We ran rev-vdW-DF2//r2SCAN+rVV10 on the reaction Ru(tmm)(CO)3 → Ru(tmm)(CO)2* + CO (Ru(tmm)(CO)3 = tricarbonyl(trimethylenemethane)ruthenium) at a full inhibitor layer of HCOOH (bound by HCOOH + OH* → CHO2* + H2O; 1.4 per nm²), less one molecule per cell, on SiOCH, modeled as methylated amorphous SiO2 with 2.8 Si-CH3 and 1.4 OH per nm² (in-plane cell area 1.45 nm²) (remark: not checked against measurements; an unconfirmed saddle; one patch of a glass that a learned potential made; the slab may have a lower form) and found that its energy of the transition state with respect to the separated reactants is 1.33 eV, its activation barrier from the adsorbed state is 1.78 eV and its increase in TS energy caused by the inhibitor, relative to the uninhibited surface, each at its best site is 0.12 eV.